Computed values

Crystal & System & Method & Remark & Coating-induced work function change [eV] \\
\hline
Al(111) (clean surface) & ordered monolayer of the thiol C12H23F3S (R-SH → RS* + ½ H2, R = 12,12,12-trifluorododecyl), 1-molecule cell, 4.84 molecules/nm² & optB88-vdW on rev-vdW-DF2 geometries & this kind of calculation missed its lab check; such changes were mostly too negative; noisy by about 0.05 eV; a thicker slab binds a little more weakly & 0.68 \\